Formula	Space group	System	Functional	Remark	Result
Cd$_{2}$O$_{6}$SbY	R3, rhombohedral	substitutional Sn impurity at the Sb site (SnSb), 1/4 substitution	DFT-r2SCAN	-	net spin magnetization integrated over the cell 1 μ_B; maximum local spin moment 0.122 μ_B
AlPo$_{2}$Tl(100)	I4/mcm, tetragonal	slab thickness = 8.6 Å	DFT-HSE06	-	average nearest-neighbor distance 2.924 angstrom; distance between the top and bottom atomic planes of the slab 7.427 angstrom; min. internuclear distance 2.712 angstrom
intermetallic Pd$_{3}$NiZn$_{2}$(010)	Cmmm, orthorhombic	slab thickness = 12.7 Å	HISS	-	net magnetic moment μ 0.18 Bohr magnetons per atom
Co2Pt2Ni3	R3m	-	SevenNet-l3i5 (machine-learned potential)	-	lowest zone-centre optic mode frequency (negative when imaginary) 42.15 cm-1
CdS$_{4}$SeZn$_{4}$(100)	I$\bar{4}$m2, tetragonal	slab thickness = 5.8 Å	HISS	-	ionization energy 6.69 eV
Ti4CuGaN2	P-6m2	-	HISS	-	electronic DOS in a window of about ±0.4 eV centered on the Fermi energy 0.326 states/eV per atom
Ca2MnI6	-	sheet	DFT-PBEsol	-	electron affinity (EA) 3.98 eV
intermetallic V$_{8}$Cr(101)	I4/mmm, tetragonal	slab thickness = 8.4 Å	DFT (LDA)	-	electronic DOS in a window of about ±0.2 eV centered on the Fermi energy 1.479 states/eV per atom
Al$_{3}$P$_{2}$Sb	Imm2, orthorhombic	neutral P vacancy defect (VP), 54-site supercell, all Δμ = 0 relative to the elemental phases	DFT-r2SCAN	doubtful	defect formation energy 4.40 eV
intermetallic LaY$_{14}$Zr	P4/mmm, tetragonal	neutral Y vacancy defect (VY) (site 5 of 5), 32-atom simulation cell	DFT (LDA)	-	electronic DOS in a window of about ±0.4 eV centered on the Fermi energy 1.635 states/eV per atom
intermetallic PdAgZn$_{2}$	P4/mmm, tetragonal	-	DFT-r2SCAN	-	electronic DOS in a window of about ±0.4 eV centered on the Fermi energy 0.303 states/eV per atom
intermetallic Ti$_{4}$AgCu$_{3}$Al$_{4}$	Amm2, orthorhombic	neutral Al vacancy defect (VAl) (next to 1 Ag, 2 Al, 3 Cu and 6 Ti), 36-site supercell, all Δμ = 0 relative to the elemental phases	MACE-MPA-0 (machine-learned potential)	-	defect formation energy 2.25 eV
HfTiGe2O8	P2	neutral H interstitial, 24-atom cell	DFT-HSE06	-	calculated maximum bandgap in the neighbourhood of the Fermi energy 4.336 eV; calculated gap between the highest occupied and lowest unoccupied levels 0.000 eV
F$_{6}$LiP(001)	Fm$\bar{3}$m, cubic	slab thickness = 14.6 Å	DFT-HSE06	-	γ$_{surf}$ 0.09 J/m²
Ge$_{2}$Mg$_{2}$SSe$_{2}$Te	Cm, monoclinic	-	DFT-r2SCAN	-	m$_{e}$* 0.38 m0
intermetallic ScIrCoGa(110)	F$\bar{4}$3m, cubic	slab thickness = 8.6 Å	BEEF-vdW	-	electronic DOS in a window of about ±0.2 eV centered on the Fermi energy 0.692 states/eV per atom